Computed values

GW (G0W0@PBE) run on pyrite-type RuS2 in Pa-3 finished: theoretical bandgap = 0.58 eV; vs experimental value: band gap = 1.4 eV (laurite, approximate value)
HSEsol run on GeO in P4/nmm, No. 129 finished: theoretical bandgap = 1.87 eV
PBEsol run on MoTe4Br, sheet, uniaxial strain of +2% in the sheet plane, transverse to the shortest primitive vector finished: theoretical bandgap = 0.97 eV
PBE run on strontium hafnium tin oxide Sr2HfSnO6 in C2/m, No. 12, pressure: 8 GPa finished: theoretical bandgap = 4.69 eV
LDA run on Hf3GeO8 in P2/m, No. 10 finished: theoretical bandgap = 2.08 eV
r2SCAN run on hafnium aluminum carbide Hf3Al3C5 in P63/mmc, No. 194 finished: theoretical bandgap = 0.00 eV
HSE06@PBE run on monoclinic InSe in C2/m finished: theoretical bandgap = 1.07 eV; vs experimental value: InSe (phase not stated): band gap = 1.3 eV (300 K)
r2SCAN run on lanthanum iron aluminum oxide La2FeAlO6 in Fm-3m, No. 225 finished: theoretical bandgap = 1.47 eV